With DFT (PBEsol), we obtain for FeMnGe in No. 194 ((0001) biaxial strain, ε = +1%) a perpendicular strain ε⊥ along the (0001) normal of -0.463 %.
Calculations on GeSiO₄ in No. 150 ((0001) biaxial strain, ε = -2.4%) with DFT (r2SCAN) yield a perpendicular strain ε⊥ along the (0001) normal of 0.751 %.
With PBE+D3(BJ), we obtain for SnHfSSe₃ in No. 156 ((0001) biaxial strain, ε = -3%) a perpendicular strain ε⊥ along the (0001) normal of 1.561 %.
With PBE+D3(BJ), we obtain for Hf₂ZrS₄Se₂ in No. 156 ((0001) biaxial strain, ε = -0.5%) a perpendicular strain ε⊥ along the (0001) normal of 0.199 %.
With DFT (PBE), we obtain for Zn₂Li₂PAs in No. 160 ((0001) biaxial strain, ε = +1.2%) a perpendicular strain ε⊥ along the (0001) normal of -0.504 %.
Calculations on HfSiC₂ in No. 156 ((0001) biaxial strain, ε = -1.5%) with DFT (PBE) yield a perpendicular strain ε⊥ along the (0001) normal of 0.750 %.
With DFT (PBE), we obtain for Mg4SiGe in R-3m (+1.6% biaxial strain in the (0001) plane) a perpendicular strain ε⊥ along the (0001) normal of -0.646 %.
Calculations on Ga₃P₂As in No. 156 ((0001) biaxial strain, ε = -0.8%) with DFT (PBEsol) yield a perpendicular strain ε⊥ along the (0001) normal of 0.360 %.